{"formula": "reconstructed bare m-HfO2 (001), with O swapped for 2 Cl at 2.8 nm⁻²", "case": "recoil ejection of HfCl from the surface, kick along the outward normal to the group HfCl as a whole with ligands that it shared with its neighbours, which has 4 Hf-O, 1 Hf-Cl and 1 Cl-Hf bonds to the surface and whose Hf lies 3.39 Å below the highest atom, 1.06 nm² cell at 0 K", "xc": "PBEsol on r2SCAN geometries", "remark": "not checked against measurements", "neutral HfCl removal energy at frozen geometry [eV]": 20.68}
{"formula": "rearranged form of amorphous SiO2 with free OH, then modified (added HCl: 2.8 per nm²)", "case": "recoil ejection of H from the surface, kick along the outward normal to the H atom and not to its ligands, which has 1 H-Cl bond to the surface or its ligands and lies 0.90 Å below the highest atom, 1.45 nm² cell at 0 K", "xc": "PBEsol on r2SCAN geometries", "remark": "not checked against measurements; a learned potential made the glass", "single-point removal energy of neutral H with no geometry optimization [eV]": 4.90}
{"formula": "initially bare Ge(100), with buckled dimers (p(2×2)), then modified (added F: 9.4 per nm²)", "case": "recoil ejection of GeF from the surface, kick along the outward normal to the group GeF as a whole, which has 2 Ge-Ge and 2 Ge-F bonds to the surface and whose Ge lies 1.73 Å below the highest atom, 1.28 nm² cell at 0 K", "xc": "PBEsol on r2SCAN geometries", "remark": "the same calculation in r2SCAN missed its lab check on differences between elements' cohesive energies; may be of another electronic state than r2SCAN's", "neutral GeF removal energy at frozen geometry [eV]": 5.09}
{"formula": "monolayer MoS2 with O substituting for S at 0.7 per nm²", "case": "recoil ejection of MoO from the surface, kick along the outward normal to the group MoO as a whole with ligands that it shared with its neighbours, which has 5 Mo-S and 2 O-Mo bonds to the surface and whose Mo lies 1.63 Å below the highest atom, 1.40 nm² cell at 0 K", "xc": "r²SCAN", "remark": "not checked against measurements", "neutral MoO removal energy at frozen geometry [eV]": 15.27}